Calculated properties

Q: What does LAK on r²SCAN geometries give for an O atom (bonded to 3 In and 1 Zn at 1.98 to 2.39 Å) in non-crystalline In–Ga–Zn oxide with [In]:[Ga]:[Zn] = 5:1:3 (defect-free quenched configuration #2) (remark: such values missed their lab check; a learned potential made the glass)?
A: The nuclear quadrupole coupling constant C_Q of ¹⁷O is 2.83 MHz.